formula, space group, method, result
Ti4FeAu3, P4/mmm, SevenNet-0 (machine-learned potential), volume 16 Å³ per atom
In₅GaAlN₇, R3m, PET-MAD-S 1.6 (machine-learned potential), volume 12 Å³ per atom
Ir₇Co, I4/mmm, r2SCAN meta-GGA, density of states within about 0.4 eV of the Fermi level 0.935 states/eV per atom; shear modulus (Hill average) 216.8 GPa; Young's modulus (Hill average) 538.6 GPa; largest spin moment on one atom 2.167 μB; Poisson's ratio (Hill average) 0.242; longitudinal speed of sound in a polycrystal 5.516 km/s
BaTeH₆, C2, WC, volume 13 Å³ per atom